Computed values

Formula & System & Theory & Remark & Result \\
\hline
bare TiN(100) & reaction Ru(EtCp)(NC4H4) → C11H12NRu* + H* (by C-H scission, on the surface's metal atoms; Ru(EtCp)(NC4H4) = (ethylcyclopentadienyl)(pyrrolyl)ruthenium) at a full inhibitor layer of acetic acid (bound by AcOH → C2H3O2* + ½ H2; 5.6 per nm²), less one molecule per cell,, 1.78 nm² cell, gas at 10 Pa & transition-state theory on r2SCAN+rVV10 & not checked against measurements; from a constrained structure, not a true saddle; other bonds change too; with estimated vibrations & common logarithm of the rate coefficient for the reverse process (per second) at 250 °C 12.8 \\
clean Cu(111) & reaction HfCl4 → HfCl3* + Cl* at a full inhibitor layer of 1-hexene (bound by BuCHCH2 → C6H11* + ½ H2; 2.7 per nm²), 1.48 nm² cell, gas at 10 Pa & transition-state theory on r2SCAN+rVV10 & not checked against measurements; the inhibitors move aside, over an unknown barrier; the top may be a constrained point on the way into the layer; with estimated vibrations & common logarithm of the rate coefficient for the reverse process (per second) at 250 °C 9.8; base-10 logarithm of the per-site forward rate in s⁻¹ at 250 °C, assuming no reverse reaction 4.1 \\